First-principles data

AlIn3P2AsSb (Cm) | r²SCAN (remark: doubtful: it includes the strain energy of another functional's geometry) | ΔE_mix vs. Pm In₄P₂AsSb and Pm Al₄P₂AsSb: 9.679 meV atom⁻¹